We ran HSEsol on the (010) surface of NaLi2Sc3N3Cl3 (space group Cm) (15.0 Å film) and found that its calculated lowest direct bandgap is 3.909 eV.

When FeCo2 (space group P-6m2) is calculated with DFT-r2SCAN, the net magnetic moment μ is 2.00 Bohr magnetons per atom.

When a (11-20)-oriented surface of AlGa<sub>2</sub>P<sub>2</sub>Sb (space group P3m1) (8.1 Å film) is calculated with DFT-PBE, the avg. NN distance r<sub>NN</sub> is 2.415 angstrom, the film thickness t from the outermost nuclear positions is 7.354 angstrom and the separation of the closest pair of atoms is 2.343 angstrom.

When a nanosheet of Ga<sub>3</sub>SeTe<sub>2</sub> (space group Cm) (1 layer) is calculated with PBE+D3(BJ), the avg. NN distance r<sub>NN</sub> is 2.521 angstrom, the geometric thickness (center to center of the outermost atoms) is 5.548 angstrom, the cell length a is 4.002 angstrom and the b lattice parameter is 23.04 angstrom.

We ran DFT-PBE on W2GeSi3 (space group Imma) and found that its cell length a is 4.608 angstrom, its b lattice parameter is 9.229 angstrom, its c-axis lattice parameter is 7.967 angstrom, its mass per unit volume is 10.29 g/cc, its avg. NN distance r<sub>NN</sub> is 2.616 angstrom and its separation of the closest pair of atoms is 2.602 angstrom.

When Cu<sub>2</sub>Ni (space group Immm) is calculated with DFT-PBEsol (remark: doubtful), the electronic DOS in a window of about ±0.4 eV centered on the Fermi energy is 0.784 states/eV per atom.

We ran PBE+D3(BJ) on a neutral selenium antisite on the molybdenum site (SeMo) in ordered W<sub>0.5</sub>Mo<sub>0.5</sub>Se<sub>2</sub> (space group P-6m2) (24-atom cell) (remark: doubtful: the moment doesn't fit the electron count, so bands are partly filled on this k-mesh) and found that its M<sub>tot</sub> per cell is 0.625 μB and its highest spin moment of any atom is 0.208 μB.

When GaInO<sub>3</sub> (space group R3c) is calculated with DFT-PBEsol, the mass per unit volume is 6.981 g/cc, the avg. NN distance r<sub>NN</sub> is 1.979 angstrom, the cell length a is 5.268 angstrom, the c-axis lattice parameter is 13.81 angstrom, the average distance d<sub>avg</sub> from In to the 6 nearest atoms is 2.184 angstrom and the average distance d<sub>avg</sub> from Ga to the 6 nearest atoms is 2.025 angstrom.

We ran r2SCAN+SOC on a (0001)-oriented surface of ordered Hf<sub>0.2</sub>Zr<sub>0.8</sub>Se<sub>2</sub> (space group R-3m) (15.0 Å film) (remark: doubtful: it includes the strain energy of another functional's geometry) and found that its surface energy σ is 0.56 J/m2.

We ran DFT-PBEsol on a tin substitutional on germanium (SnGe) in GeIrMn<sub>2</sub> (space group F-43m) (1 in 8) (remark: doubtful) and found that its electronic DOS in a window of about ±0.4 eV centered on the Fermi energy is 0.713 states/eV per atom, its spin polarization around the Fermi energy is 74.15 %, its M<sub>tot</sub> per cell is 24.03 μB and its highest spin moment of any atom is 2.967 μB.

When a (11-20)-oriented surface of ordered K<sub>0.5</sub>Na<sub>0.5</sub>I (space group R-3m) (7.1 Å film) is calculated with DFT-PBEsol, the valence band maximum below the vacuum level is 5.28 eV.

We ran DFT-r2SCAN on a (111)-cut slab of Fe (about 7 Å thick) and found that its E<sub>vac</sub> − E<sub>F</sub> is 3.65 eV.

We ran SevenNet-l3i5 (machine-learned potential) on Ge<sub>4</sub>ScTa (space group F222) (remark: without LO-TO splitting) and found that its ω<sub>max</sub>(Γ) is 298 cm-1.

We ran DFT-PBEsol on a (010)-oriented surface of CuLi<sub>2</sub>O<sub>2</sub> (space group Immm) (3.7 Å film) and found that its E<sub>vac</sub> − E<sub>F</sub> is 2.81 eV.

When a nitrogen substitutional on oxygen (NO) in calcite CCaO<sub>3</sub> (space group R-3c) (1 in 24) is calculated with r2SCAN+rVV10, the M<sub>tot</sub> per cell is 1 μB and the highest spin moment of any atom is 0.371 μB.

When Pd<sub>3</sub>Pt<sub>5</sub> (space group I4/mmm) is calculated with PET-OMat-S (machine-learned potential), the cell volume per atom is 15.4 Å^3/atom.